First-principles data

1. W2Mn3B5 [#38]: r²SCAN heat of formation -0.4 eV atom⁻¹
2. SrWMoO7 [Aem2]: r²SCAN magnetic moment per atom 0.0 μ_B/atom